| crystal | symmetry | system | functional | result |
|---|---|---|---|---|
| ScTe | P4/nmm | - | PET-OMAD-S (machine-learned potential) | heat of formation -1.20 eV/atom |
| As2 Ni4 Y1 | #136 | (001) slab, 9.3 Å thick film | DFT (r2SCAN) | WF 4.21 eV |
| Nb4VRu | P4/mmm | (110) surface, 11.2 Å film | DFT (r2SCAN) | WF 4.35 eV |
| Al9 Nb2 Ta1 | #12 | (100) slab, 8.6 Å thick film | DFT-PBEsol | D(E) averaged from about 0.2 eV below to about 0.2 eV above E_F 0.810 states/eV per atom |
| As1 Ni2 | #225 | - | DFT (LDA) | D(E) averaged from about 0.4 eV below to about 0.4 eV above E_F 0.775 states/eV per atom |
| Ga1 Ni1 Pd1 Sc1 | #216 | (110) slab, 6.5 Å thick film | SevenNet-l3i5 (machine-learned potential) | surface energy 0.96 J m-2 |
| Ga2 In9 Sn1 | #47 | - | DFT-PBEsol | D(E) averaged from about 0.4 eV below to about 0.4 eV above E_F 0.448 states/eV per atom |
| H2 S1 Se3 V2 | #6 | - | r²SCAN+D3(BJ) | directional harmonic mean hole mass ⟨1/m_h*⟩⁻¹ 1.680 mₑ; median photon energy hν for optical transitions 3.496 eV; energy of mixing ΔE_mix (reference states: VSe2H and VS2H, both in space group R3m) -0.159 meV atom⁻¹ |